First-principles data

HSE06 predicts that trigonal Dy2O2S (space group P-3m1) (remark: 4f levels left out) has a theoretical E_gap of 4.09 eV.
DD-RSH-CAM with spin-orbit coupling gives orthorhombic AlCuSeS (space group I2_12_12_1) a theoretical E_gap of 3.31 eV.